Crystal & Space group & Functional & Formation enthalpy [eV per atom] \\
\hline
AgCu2AsTe4 & I-4, No. 82 & r²SCAN & -0.04 \\